Calculated properties

| Compound | Space group | Functional | Calculated band gap [eV] |
|---|---|---|---|
| BaLaNi2Bi2 | P-3m1 | LDA (VWN) | 0.00 |